Simulation summary

Q: What does r²SCAN give for a (11$\bar{2}$0)-oriented surface of AuSb [R$\bar{3}$m] (slab thickness = 8.2 Å)?
A: The N(E) within ~0.2 eV of E$_{F}$ is 0.324 states/eV per atom.

Task: estimate the PBEsol result for the (110) surface of NbIr4Al5 [P4/mmm] (6.3 Å film).
Answer: N(E) within ~0.2 eV of E$_{F}$ 0.624 states/eV per atom